AsAlNP (space group R3m) by PET-MAD-S 1.6 (machine-learned potential) => energy of formation 0.05 eV per atom
Ga$_{4}$Br$_{7}$ (space group R$\bar{3}$m) by PET-MAD-S 1.6 (machine-learned potential) => lowest optical phonon at the zone centre (negative if imaginary) -32.41 cm⁻¹